Calculated properties

Ru(0001), with a full layer of H in fcc hollows, surface Ru atom (bonded to 3 H and 9 Ru; level with the surface's top heavy atom; one of 16 alike) / r²SCAN+rVV10 / Ru–H bond length 1.87 Å / smallest bonded Ru–Ru distance 2.62 Å / largest bonded Ru–Ru distance 2.70 Å
amorphous SiBCN with 8% H (modelled as Si28B24N54C8H10), reaction Si-N + H2 → Si-H + H-N of one molecule with one Si-N bond, at one 1.75 Å bond picked as typical, with the attacked Si bonded to 4 N, and the leaving N to 1 B and 2 Si at angles of 109° and 129° to the bond / r²SCAN+rVV10 (remark: not checked against measurements; the glass is a bond-switching model; this glass's gap and easiest reactions may be those of defects) / pre-reactive complex energy relative to the separated reactants (free molecule and empty glass) 0.34 eV
Si0.5Ge0.5(100)-(2×1), with one Cl on each dimer atom, methylsilane adsorbed, 1.22 nm² cell, gas at 10 Pa / transition-state theory on ωB97M-V//r²SCAN+rVV10 (remark: not checked against measurements; one random arrangement of the alloy) / log10(equilibrium coverage) of the molecularly adsorbed species at 250 °C, as a fraction of sites and with reactions neglected -8.8
Nb (Im-3m, No. 229), self-supporting film (orientation (111), thickness 0.48 nm), conduction along [10-1] at 300 K, 5 atomic planes thick / PBEsol + non-self-consistent spin-orbit coupling on rescaled r²SCAN geometries (remark: not checked against measurements) / ballistic conductance normalised to width 4.06 G₀/nm / specific ballistic conductance G_b/A 0.664 ×10¹⁵ S/m² / Sharvin conductance per unit area relative to the bulk value 0.347 / σ/σ_bulk in the constant relaxation time approximation with τ = τ_bulk 0.196